Calculated properties

Formula, Space group, System, Functional, Result, experiment
Ca₃Mg₂Au₂P₄, #164, -, EV93, reflectance at 589 nm 37.86 %; refractive index at 589 nm 4.072; extinction coefficient at 589 nm 0.697; refractive index at 193 nm 1.224; extinction coefficient at 193 nm 2.000, -
W2Mn3Co, R-3m, on the lattice of Nb2Mn3Co, DFT (PBEsol), reflectance at 589 nm 62.40 %; refractive index at 589 nm 3.210; extinction coefficient at 589 nm 4.053; refractive index at 193 nm 0.974; extinction coefficient at 193 nm 2.558, -
Ag₄Mg₅Tl, #123, +4.5% (001) biaxial strain, DFT (r2SCAN), reflectance at 589 nm 84.04 %; refractive index at 193 nm 0.544; extinction coefficient at 193 nm 1.395, -
Pd₄Ge, #125, -, DFT (PBEsol), reflectance at 589 nm 56.08 %; refractive index at 589 nm 2.268; extinction coefficient at 589 nm 3.158; refractive index at 193 nm 1.323; extinction coefficient at 193 nm 1.617, -
Mn3AuN, P-4m2, +3% biaxial strain in the (110) plane, DFT (PBEsol), reflectance at 589 nm 52.79 %; refractive index at 589 nm 3.484; refractive index at 193 nm 1.418; extinction coefficient at 193 nm 2.227, -
CaCu4SbAs, Cmmm, -, DFT (PBEsol), reflectance at 589 nm 54.26 %; refractive index at 589 nm 3.100; extinction coefficient at 589 nm 3.209; refractive index at 193 nm 1.449; extinction coefficient at 193 nm 2.032, -
Cr3Ni, Pm-3n, "+1% biaxial strain in the (001) plane, other dimensions held", DFT (r2SCAN), reflectance at 589 nm 71.21 %; refractive index at 589 nm 3.386; extinction coefficient at 589 nm 5.273; refractive index at 193 nm 0.866; extinction coefficient at 193 nm 2.329, -
Ag₆ZnGa, #187, -, DFT (r2SCAN), reflectance at 589 nm 82.18 %; refractive index at 589 nm 0.903; extinction coefficient at 589 nm 4.079; extinction coefficient at 193 nm 1.420, -
SnMoSe₄, #8, -, r2SCAN+rVV10, reflectance at 589 nm 41.89 %; refractive index at 589 nm 2.847; extinction coefficient at 589 nm 2.191; refractive index at 193 nm 1.308; extinction coefficient at 193 nm 2.449, -
CrB-type NbB, Cmcm, -, LAK, reflectance at 589 nm 53.44 %; refractive index at 589 nm 3.139; extinction coefficient at 589 nm 3.136; refractive index at 193 nm 1.782; extinction coefficient at 193 nm 2.423, -
Nb₅Mo₃, #123, -, DFT (r2SCAN), reflectance at 589 nm 59.41 %; refractive index at 193 nm 1.007; extinction coefficient at 193 nm 3.038, -
Hf3IrHg2Al3, P-62m, at 12 GPa, LAK, reflectance at 589 nm 48.07 %; refractive index at 589 nm 3.827; extinction coefficient at 589 nm 2.485; refractive index at 193 nm 1.766; extinction coefficient at 193 nm 2.231, -
stannite Cu₂HgSnSe₄, #121, -2% (001) biaxial strain, DFT (r2SCAN), reflectance at 589 nm 28.91 %; refractive index at 589 nm 2.834; extinction coefficient at 589 nm 1.116; refractive index at 193 nm 1.978; extinction coefficient at 193 nm 1.777, -
RhSeSO₈, #8, pressurized to 2 GPa, r2SCAN+D3(BJ), reflectance at 589 nm 12.62 %; refractive index at 589 nm 2.084; extinction coefficient at 589 nm 0.171; refractive index at 193 nm 1.572; extinction coefficient at 193 nm 0.882, -
VSn₂TaTe₇Se, #6, pressurized to 8 GPa, r2SCAN+rVV10, reflectance at 589 nm 49.31 %; refractive index at 589 nm 3.122; extinction coefficient at 589 nm 2.765; refractive index at 193 nm 1.512; extinction coefficient at 193 nm 2.227, -
Pb₄Zr₃O₁₀, #139, -, mBJ, reflectance at 589 nm 17.40 %; refractive index at 589 nm 2.431; extinction coefficient at 589 nm 0.000; refractive index at 193 nm 2.519; extinction coefficient at 193 nm 1.667, -
L12 TiAl3, Pm-3m, +0.75% biaxial strain in the (001) plane, WC, reflectance at 589 nm 52.25 %; refractive index at 589 nm 3.270; extinction coefficient at 589 nm 3.027; refractive index at 193 nm 0.669; extinction coefficient at 193 nm 3.053, -
Cd₅HgO₆, #12, +1.6% (001) biaxial strain, LAK, reflectance at 589 nm 20.57 %; refractive index at 589 nm 2.575; extinction coefficient at 589 nm 0.432; refractive index at 193 nm 1.901; extinction coefficient at 193 nm 1.011, -
silicon carbide (SiC), #156, [112̄0]–[0001] shear strain: +1.5%, HSE06+BSE, reflectance at 589 nm 21.62 %; refractive index at 589 nm 2.738, "unstrained SiC (wurtzite, P63mc): refractive index = 2.648 (at 589.5 nm)"
TiIrSi, Pnma, at 15 GPa, DFT (PBEsol), reflectance at 589 nm 51.53 %; refractive index at 589 nm 3.654; extinction coefficient at 589 nm 2.914; refractive index at 193 nm 1.972; extinction coefficient at 193 nm 2.185, -
Y2Pt3Pd3, Pmmm, on the lattice of Sc2Pt3Pd3, DFT (r2SCAN), reflectance at 589 nm 46.20 %; refractive index at 589 nm 4.340; extinction coefficient at 589 nm 1.937; refractive index at 193 nm 1.277; extinction coefficient at 193 nm 2.319, -
simple cubic barium bismuthate, -, pressurized to 6 GPa, DFT (r2SCAN), reflectance at 589 nm 0.222 %; refractive index at 589 nm 1.005; extinction coefficient at 589 nm 0.094; refractive index at 193 nm 2.309; extinction coefficient at 193 nm 0.807, -
MgHg3S2Se2, R3m, -, DFT (PBEsol), reflectance at 589 nm 27.70 %; refractive index at 589 nm 3.027; extinction coefficient at 589 nm 0.728; refractive index at 193 nm 2.139; extinction coefficient at 193 nm 1.681, -
Cd₂La₃YO₈, #38, lattice fixed to that of Mg₂La₃YO₈, DFT (PBEsol), reflectance at 589 nm 16.87 %; refractive index at 589 nm 2.394; extinction coefficient at 589 nm 0.017; refractive index at 193 nm 2.484; extinction coefficient at 193 nm 1.253, -